Computed values

formula & system & theory & remark & activation barrier (from the start of the path) [eV] & transition-state energy (relative to the separated reactants) [eV] & overall barrier (largest rise from any state to a later one, desorption included) [eV] \\
\hline
SiO$_{2}$(101) (α-cristobalite, 4.9 F/nm²) & etch step (*O)SiF3 + HF(g) + NH3(g) → *OH + NH3(g) + SiF4(g) (HF breaking the last Si-O back bond, with NH3 as the proton's relay; once the site has reacted with 2 HF), simulation cell of 1.63 nm² & HSE06-D3(BJ)//r2SCAN+rVV10 with a ωB97M-V cluster correction & r2SCAN+rVV10 missed its lab check on barriers; a barrierless path may exist; a higher saddle may lie on the way; the saddle covers only a later part of the step & 0.49 & -1.15 & 1.47 \\